{"formula": "CdZnSeS", "sg": "R3m", "case": "(11-20) surface, ending in CdZnSeS over CdZnSeS", "xc": "DFT-r2SCAN", "Δz of surface Cd (positive away from the slab center) [Å]": -0.25, "Δz of surface S (positive away from the slab center) [Å]": -0.23, "Δz of surface Zn (positive away from the slab center) [Å]": -0.67, "Δz of surface Se (positive away from the slab center) [Å]": 0.46}
{"formula": "scheelite-type potassium tetraoxorhenate(VII)", "case": "(110) face, terminated by O over O", "xc": "DFT-r2SCAN", "Δz of surface O (positive away from the slab center) [Å]": -0.07}
{"formula": "monoclinic Ag2S3Si", "sg": "Cc", "case": "(010) face, terminated by S over SiS", "xc": "DFT-r2SCAN", "Δz of surface S (positive away from the slab center) [Å]": 0.12}
{"formula": "BiZn2VO6", "sg": "P-1", "case": "(010) surface, ending in ZnO over O", "xc": "DFT-r2SCAN", "Δz of surface O (positive away from the slab center) [Å]": -0.12, "Δz of surface Zn (positive away from the slab center) [Å]": -0.97}